Q: What does r2SCAN+rVV10 give for a free-standing (110) film of 6 cation layers cut from tetragonal (P42/nmc) HfO2 (indexed on a 3.6 × 3.6 × 5.2 Å cell, 1×2 cell, bare, held to its symmetry) (remark: not checked against measurements; keeps its phase only while its symmetry is held; the k-mesh can miss a band edge)?
A: The electron affinity E_vac − E_C (bulk E_C, avg. of both faces) is 3.40 eV.